Simulation summary

Crystal	Space group	Theory	me* [m_e]
FrPbF3	R3c	r2SCAN	1.02
monoclinic Pb2 S1 Se4 Te1 Zn4	Cm, monoclinic	PBEsol	0.32